- dissociation of adsorbed Si3H8 into adsorbed SiH3SiHSiH3 and H on Br-covered, Si-terminated tetragonal WSi2(112) (6.4 Br nm⁻²), slab area 1.24 × 10⁻¹⁴ cm² per cell: harmonic transition-state theory on r2SCAN+rVV10//rev-vdW-DF2 (remark: the same calculation in rev-vdW-DF2 missed its lab check on clean surfaces' barriers; the layer has a lower arrangement that the search missed; the surface itself rearranges; the layer rearranges into a higher form than its reference, and a lower one may exist) log10 of the probability of reaction per impinging gas molecule at 300 °C, provided the layer does not block it -10.1
- Si2H6(ads) → SiH3SiH2(ads) + H(ads) on Mo(110) at a Br precoverage of 3.6 nm⁻², slab area 1.12 × 10⁻¹⁴ cm² per cell: harmonic transition-state theory on rev-vdW-DF2 (remark: this method missed its lab check on clean surfaces' barriers; may be too fast, as any rise to the separated fragments isn't counted; a reactant or product has no intact minimum; further bonds break past the saddle) log10 of the probability of reaction per impinging gas molecule at 300 °C, provided the layer does not block it 0.0
- N2H4(ad) → 2 NH2(ad) on Ru(0001) (CO precoverage: 9.8 nm⁻²), slab area 1.02 × 10⁻¹⁴ cm² per cell: harmonic transition-state theory on r2SCAN+rVV10//rev-vdW-DF2 (remark: the same calculation in rev-vdW-DF2 missed its lab check on clean surfaces' barriers; any barrier to entering the layer is left out) log10 of the probability of reaction per impinging gas molecule at 300 °C, provided the layer does not block it 0.0
- the reaction IrF6* → IrF5* + F* on Ir(211) precovered with 11.0 F per nm², 1.09 nm² cell: harmonic transition-state theory on optB88-vdW//rev-vdW-DF2 (remark: the same calculation in rev-vdW-DF2 missed its lab check on clean surfaces' barriers; the barrier may be too high, as the path starts above the reactants' lowest state; the layer rearranges into a higher form than its reference, and a lower one may exist; a lower path, on which other bonds change too, may exist; may be too fast, as any rise to the separated fragments isn't counted) log10 of the probability of reaction per impinging gas molecule at 300 °C, provided the layer does not block it -6.4
- reaction Cu(P(CH3)3)(acac)* → Cu(P(CH3)3)* + acac* on Al-terminated θ-CuAl2(001) precovered with 15.9 Al per nm², 1.83 nm² cell, acac: acetylacetonate: harmonic transition-state theory on RPBE//rev-vdW-DF2 (remark: the saddle has no imaginary mode on a rigid slab; may be too fast, as any rise to the separated fragments isn't counted) log₁₀ of the surface reaction probability per collision from the gas phase at 300 °C -0.8